Calculated properties

crystal, space group, functional, remark, result
rhombohedral Au2 Ba1 Ga1, No. 166, PBEsol, doubtful, ωp ∥ c 2.567 eV; out-of-plane (c-axis) ρλ product 46.93 10⁻¹⁶ Ω m²
RhPdZnAl, P4mm, r²SCAN+D3(BJ)-ATM, doubtful, ωp ∥ c 4.692 eV